Within PBEsol, ordered In₀.₆Al₀.₂Ga₀.₂N in Cm is found to have a mean distance from Ga to its 4 nearest neighbours of 1.971 Å and a mean distance from Al to its 4 nearest neighbours of 1.924 Å.
InGaAl4N6 in Cm was studied in PBE, where its mean distance from Ga to its 4 nearest neighbours equals 2.000 Å and its mean distance from In to its 4 nearest neighbours equals 2.124 Å.
Within PBEsol, Ga3AlN4 in Pm is found to have a mean distance from Ga to its 4 nearest neighbours of 1.947 Å.
ordered Al₀.₅Ga₀.₅P₀.₅As₀.₅ in Cm was studied in PBE, where its mean distance from Ga to its 4 nearest neighbours equals 2.437 Å and its mean distance from Al to its 4 nearest neighbours equals 2.432 Å.
ordered In₀.₅GaAl₀.₅O₃ in Cm was studied in PBE, where its mean distance from Ga to its 4 nearest neighbours equals 1.943 Å.
Within PBE, ordered Al₀.₂₅Ga₀.₇₅P₀.₅As₀.₅ in Fmm2 is found to have a mean distance from Ga to its 4 nearest neighbours of 2.437 Å.
GaCsSe₃ in P2₁/c was studied in PBE, where its mean distance from Ga to its 4 nearest neighbours equals 2.449 Å.
Al2Ga2P3As in Cm was studied in PBEsol, where its mean distance from Ga to its 4 nearest neighbours equals 2.376 Å and its mean distance from Al to its 4 nearest neighbours equals 2.393 Å.
Within PBE, BaCaAl2Ga6 in C222 is found to have a mean distance from Ga to its 4 nearest neighbours of 2.660 Å.
ordered In₀.₂₅Al₀.₂₅Ga₀.₅As₀.₅Sb₀.₅ in Pm was studied in PBEsol, where its mean distance from Ga to its 4 nearest neighbours equals 2.569 Å and its mean distance from Al to its 4 nearest neighbours equals 2.566 Å.
Al₂Ga₃InP₂As₄ in P1 was studied in PBEsol, where its mean distance from Ga to its 4 nearest neighbours equals 2.432 Å.
ordered In₀.₈Al₀.₁Ga₀.₁As in Pm was studied in PBEsol, where its mean distance from Ga to its 4 nearest neighbours equals 2.530 Å and its mean distance from Al to its 4 nearest neighbours equals 2.527 Å.